Calculated properties

Q: What does r²SCAN+rVV10 give for a surface Si atom (bonded to Cl and 2 Ge, and to N of the adsorbate; 1.9 Å below the adsorbate-free surface's top heavy atom) beside reacted NF3 (split into FN (on Ge and Si), F (on Si) and F (on Ge)) on Si0.5Ge0.5(100)-(2×1), with one Cl on each dimer atom (coverage 0.82 per nm²) (remark: one random arrangement of the alloy; other products may be lower)?
A: The internuclear distance of the silicon-chlorine bond is 2.04 Å, the smallest bond length d(Si–Ge) is 2.35 Å, the longest Si-Ge bond distance is 2.40 Å and the surface–adsorbate Si–N bond length is 1.73 Å.